Computed values

formula  symmetry  case  functional  remark  result
Pb4SnS3Se2  I4/mmm  under 1 GPa  r2SCAN  -  change in volume -1.744 %
NaLi2Rh3S6  R-3  -0.8% uniaxial deformation along [0001]  vdW-DF-cx  doubtful  mean electron effective mass 0.40 electron masses
NbMoS4  -  sheet, +2% biaxial strain in its plane  LDA  -  work function 6.34 eV
α-N  Pa-3  -3.6% uniaxial strain along [110]  rev-vdW-DF2  -  volume 20.7 Å³ per atom
Zr2PtCo  P21/m  -  r2SCAN  -  mean distance from the Co site to its 9 nearest neighbours 2.755 Å
MnTiF6 (manganese hexafluorotitanate)  P-1  biaxially strained by -3% in the (010) plane  PBEsol  doubtful  volume 13.5 Å³ per atom
SiTe  C2  +0.5% uniaxial strain along [100]  rVV10  -  energy relative to the unstrained cell 0.052 meV/atom; uniaxial stress, positive in tension 0.102 GPa
Rb3RhH6  Fm-3m  -  LAK  -  formation energy -0.43 eV per atom
KFeO3  Pm-3m  FM configuration  PBEsol  -  lattice constant a 3.779 Å; density 4.397 g/cm³; mean distance to the nearest neighbour 2.046 Å
Fe3In  Pm-3n  -  PBEsol+DMFT  -  largest lasting moment of a d shell in the paramagnet 2.096 μB; largest instantaneous moment of a d shell 2.503 μB
MnRh2In  P4/mmm  +1% biaxial strain in the (001) plane  r2SCAN  -  lowest optical phonon at the zone centre (negative if imaginary) 136.4 cm⁻¹
As2SSe2  R-3m  -  vdW-DF-C09  -  mean electron effective mass 0.13 electron masses